Computed values

We ran PBEsol+DMFT on La2Rh4FeP3 (P-4m2) and found that its largest lasting moment of a d shell in the paramagnet is 2.463 μB and its largest instantaneous moment of a d shell is 2.701 μB. We ran PBEsol+DMFT on distorted-rutile niobium(IV) oxide (I4$_{1}$/a) and found that its largest lasting moment of a d shell in the paramagnet is 0.006 μB and its largest instantaneous moment of a d shell is 1.397 μB. We ran PBEsol+DMFT on BaSrNiSbO$_{6}$ (F$\bar{4}$3m) (+1% (001) biaxial strain) and found that its largest lasting moment of a d shell in the paramagnet is 0.670 μB, its largest instantaneous moment of a d shell is 1.390 μB and its mass enhancement of the quasiparticles is 2.434. When TiNb2Ge (Cmcm) is calculated with PBEsol+DMFT, the largest lasting moment of a d shell in the paramagnet is 0.123 μB, the largest instantaneous moment of a d shell is 1.752 μB and the mass enhancement of the quasiparticles is 1.143. When RuZrWN$_{2}$ (R3m) is calculated with PBEsol+DMFT, the largest lasting moment of a d shell in the paramagnet is 0.102 μB, the largest instantaneous moment of a d shell is 1.482 μB and the mass enhancement of the quasiparticles is 1.053. When Hf$_{6}$PdSn (P3) is calculated with PBEsol+DMFT, the largest lasting moment of a d shell in the paramagnet is 0.028 μB, the largest instantaneous moment of a d shell is 0.872 μB and the mass enhancement of the quasiparticles is 1.002. We ran PBEsol+DMFT on Mn$_{3}$Pb (P4mm) and found that its largest lasting moment of a d shell in the paramagnet is 3.677 μB and its largest instantaneous moment of a d shell is 3.792 μB. We ran PBEsol+DMFT on NbV$_{2}$Se$_{4}$Te$_{2}$ (P3m1) (in the NbMo$_{2}$Se$_{4}$Te$_{2}$ lattice) and found that its largest lasting moment of a d shell in the paramagnet is 0.670 μB, its largest instantaneous moment of a d shell is 1.912 μB and its mass enhancement of the quasiparticles is 1.427. When Pd$_{3}$Co$_{2}$ (Cmmm) is calculated with PBEsol+DMFT, the largest lasting moment of a d shell in the paramagnet is 1.685 μB, the largest instantaneous moment of a d shell is 1.931 μB and the mass enhancement of the quasiparticles is 4.223. We ran PBEsol+DMFT on PdS$_{2}$F$_{2}$ (P$\bar{1}$) and found that its largest lasting moment of a d shell in the paramagnet is 0.012 μB and its largest instantaneous moment of a d shell is 1.082 μB. We ran PBEsol+DMFT on RuCrIr$_{6}$ (P4/mmm) (remark: not the ground state) and found that its largest lasting moment of a d shell in the paramagnet is 0.945 μB, its largest instantaneous moment of a d shell is 2.236 μB and its mass enhancement of the quasiparticles is 1.327. When Rh$_{2}$CoBi (I4/mmm) is calculated with PBEsol+DMFT, the largest lasting moment of a d shell in the paramagnet is 1.620 μB and the largest instantaneous moment of a d shell is 1.865 μB. We ran PBEsol+DMFT on MnCoFe$_{2}$ (P4/mmm) (-0.75% [001] uniaxial strain) and found that its largest lasting moment of a d shell in the paramagnet is 1.773 μB and its largest instantaneous moment of a d shell is 2.521 μB. When Co$_{2}$PtNi (Pmma) is calculated with PBEsol+DMFT, the largest lasting moment of a d shell in the paramagnet is 0.940 μB, the largest instantaneous moment of a d shell is 1.679 μB and the mass enhancement of the quasiparticles is 2.311. We ran PBEsol+DMFT on HfNbVTe$_{6}$ (P3m1) and found that its largest lasting moment of a d shell in the paramagnet is 1.433 μB, its largest instantaneous moment of a d shell is 2.286 μB and its mass enhancement of the quasiparticles is 1.855. When La$_{2}$LuNiAl$_{3}$Ge$_{2}$ (Amm2) (+2% [010] uniaxial strain) is calculated with PBEsol+DMFT, the largest lasting moment of a d shell in the paramagnet is 0.078 μB, the largest instantaneous moment of a d shell is 1.009 μB and the mass enhancement of the quasiparticles is 1.069. When orthorhombic chromium monoboride (shear strain of +4.5% between the [001] and [100] directions) is calculated with PBEsol+DMFT, the largest lasting moment of a d shell in the paramagnet is 0.231 μB, the largest instantaneous moment of a d shell is 1.871 μB and the mass enhancement of the quasiparticles is 1.257. We ran PBEsol+DMFT on Zr$_{3}$NbAl$_{2}$C$_{2}$ (P3m1) and found that its largest lasting moment of a d shell in the paramagnet is 0.059 μB, its largest instantaneous moment of a d shell is 1.696 μB and its mass enhancement of the quasiparticles is 1.028. When Fe$_{6}$PtPd (C2/m) (ordered, space group P4/mmm) is calculated with PBEsol+DMFT, the largest lasting moment of a d shell in the paramagnet is 2.063 μB and the largest instantaneous moment of a d shell is 2.528 μB. We ran PBEsol+DMFT on Zr4CrCN4 (I4mm) and found that its largest lasting moment of a d shell in the paramagnet is 3.204 μB and its largest instantaneous moment of a d shell is 3.431 μB. When Co$_{4}$Al$_{3}$Ni$_{3}$ (P3m1) is calculated with PBEsol+DMFT, the largest lasting moment of a d shell in the paramagnet is 0.952 μB, the largest instantaneous moment of a d shell is 1.684 μB and the mass enhancement of the quasiparticles is 2.049. When Ga2CrTeO8 (Cmmm, orthorhombic) (+2.4% biaxial strain parallel to (001), zero out-of-plane strain) is calculated with PBEsol+DMFT, the largest lasting moment of a d shell in the paramagnet is 2.053 μB and the largest instantaneous moment of a d shell is 2.383 μB. When SrCuO$_{2}$ (Cmcm) (at 20 GPa) is calculated with PBEsol+DMFT, the largest lasting moment of a d shell in the paramagnet is 0.774 μB and the largest instantaneous moment of a d shell is 0.914 μB. When W2NiAl3 (R-3m) is calculated with PBEsol+DMFT, the largest lasting moment of a d shell in the paramagnet is 0.010 μB, the largest instantaneous moment of a d shell is 0.957 μB and the mass enhancement of the quasiparticles is 1.035. When HfMgTi$_{2}$Sb$_{2}$ (I4mm) is calculated with PBEsol+DMFT, the largest lasting moment of a d shell in the paramagnet is 0.341 μB, the largest instantaneous moment of a d shell is 1.705 μB and the mass enhancement of the quasiparticles is 1.252. When TbCo4Au (F-43m) is calculated with PBEsol+DMFT, the largest lasting moment of a d shell in the paramagnet is 0.845 μB, the largest instantaneous moment of a d shell is 1.596 μB and the mass enhancement of the quasiparticles is 2.544. When FeAu (R$\bar{3}$m) is calculated with PBEsol+DMFT, the largest lasting moment of a d shell in the paramagnet is 2.743 μB and the largest instantaneous moment of a d shell is 2.858 μB. When NiGa2O4 (Imma) is calculated with PBEsol+DMFT, the largest lasting moment of a d shell in the paramagnet is 1.864 μB and the largest instantaneous moment of a d shell is 1.900 μB. When BaLaNiRuO$_{6}$ (I$\bar{4}$) is calculated with PBEsol+DMFT, the largest lasting moment of a d shell in the paramagnet is 2.452 μB and the largest instantaneous moment of a d shell is 2.750 μB. When hexagonal tricobalt nitride (-0.5% (11$\bar{2}$0) biaxial strain) is calculated with PBEsol+DMFT, the largest lasting moment of a d shell in the paramagnet is 0.502 μB, the largest instantaneous moment of a d shell is 1.551 μB and the mass enhancement of the quasiparticles is 2.023. When CrBiTe2 (#166) is calculated with PBEsol+DMFT, the largest lasting moment of a d shell in the paramagnet is 3.296 μB and the largest instantaneous moment of a d shell is 3.518 μB. We ran PBEsol+DMFT on CoCuAs (P4/nmm) and found that its largest lasting moment of a d shell in the paramagnet is 0.241 μB, its largest instantaneous moment of a d shell is 1.405 μB and its mass enhancement of the quasiparticles is 1.355.